First-principles data

Q: What does PET-MAD-S 1.6 (machine-learned potential) give for BeHgSn$_2$As$_4$ (space group I$\bar{4}$)?
A: The E$_{form}$ is -0.14 eV/atom.

Q: What does DFT (r2SCAN) give for α-BiFeO$_3$ ((11$\bar{2}$0) biaxial strain, ε$_∥$ = +2%, ε$_⊥$ = 0)?
A: The maximum site-projected spin moment is 3.892 Bohr magnetons, the strain energy per atom is 6.581 meV/atom and the average in-plane stress (tensile positive) is 3.941 GPa.
In experiments on unstrained BiFeO3 (R3c), the ordered moment is 3.8 μB (for Fe, approximate).